Computed values

| formula | space group | case | theory | conduction-band effective mass [m_0] |
|---|---|---|---|---|
| BiSbTe3 | P2/m | sheet, 2 layers | PBE+D3 | 0.09 |